DFT results

r²SCAN predicts that neutral antisite Sb on the As sublattice (SbAs) in Y6As2SbBi3 [P-1] (36-atom simulation cell) has a mean outward relaxation of the nearest neighbours around the defect of 0.097 Å and a max. displacement of host atoms of 0.119 Å.
PBEsol predicts that a neutral Se vacancy defect (VSe) (4-fold site) in Mn4CrSe8 [R-3m] (26-atom simulation cell) has a mean outward relaxation of the nearest neighbours around the defect of 0.204 Å and a max. displacement of host atoms of 0.401 Å.
r²SCAN predicts that a neutral As vacancy defect (VAs) (4-fold site) in ordered BaAg2Sb0.5As1.5 [P-4m2] (30-atom simulation cell) has a mean outward relaxation of the nearest neighbours around the defect of 0.102 Å and a max. displacement of host atoms of 0.151 Å.
r²SCAN predicts that a neutral B vacancy in BaAg2BSe4 [I-42m] (32-atom cell) has a mean outward relaxation of the nearest neighbours around the defect of -0.038 Å and a max. displacement of host atoms of 0.094 Å.
r²SCAN predicts that neutral antisite Sc on the Co sublattice (ScCo) in Sc3Co2Pd [P4/mmm] (24-atom simulation cell) has a mean outward relaxation of the nearest neighbours around the defect of 0.121 Å and a max. displacement of host atoms of 0.146 Å.
r²SCAN gives a neutral F vacancy defect (VF) in CoIrF6 [R-3] (32-atom simulation cell) a mean outward relaxation of the nearest neighbours around the defect of 0.074 Å and a max. displacement of host atoms of 0.180 Å.
r²SCAN gives neutral antisite As on the Ga sublattice (AsGa) (site 1 of 3) in In3Ga3As2Sb4 [P3m1] (36-atom simulation cell) a mean outward relaxation of the nearest neighbours around the defect of 0.126 Å and a max. displacement of host atoms of 0.127 Å.
r²SCAN predicts that a neutral Fe vacancy defect (VFe) (next to 2 Co, 4 Fe and 2 Mn) in MnFe6Co [I4/mmm] (32-atom simulation cell) has a mean outward relaxation of the nearest neighbours around the defect of -0.131 Å and a max. displacement of host atoms of 0.341 Å.
r²SCAN gives a neutral W vacancy defect (VW) (site 1 of 3) in ordered W0.75Mo0.25O2 [Cm] (36-atom simulation cell) a mean outward relaxation of the nearest neighbours around the defect of 0.083 Å and a max. displacement of host atoms of 0.358 Å.
PBEsol gives a neutral Fr vacancy in Fr2KRuF6 [Fm-3m] (30-atom cell) a mean outward relaxation of the nearest neighbours around the defect of 0.077 Å and a max. displacement of host atoms of 0.163 Å.
r²SCAN gives a neutral Zn vacancy (site 2 of 3) in MgZn3S3Te [Pm] (32-atom cell) a mean outward relaxation of the nearest neighbours around the defect of -0.029 Å and a max. displacement of host atoms of 0.334 Å.
HSE06 predicts that a neutral Ti vacancy defect (VTi) (site 3 of 3) in ordered MgHf0.5Ti1.5O5 [Cm] (48-atom simulation cell) has a mean outward relaxation of the nearest neighbours around the defect of 0.330 Å and a max. displacement of host atoms of 1.072 Å.